DFT results

Calculations on cubic Ag2O (No. 224) (at 2 gigapascals) with GGA-PBEsol yield a calculated electronic band gap of 0.00 eV. When Ag2O (Pn-3m) at ambient pressure is measured, the band gap is 1.35 eV (approximate).
With HSEsol, we obtain for Sc2InN3 (P-3m1) a calculated electronic band gap of 1.79 eV.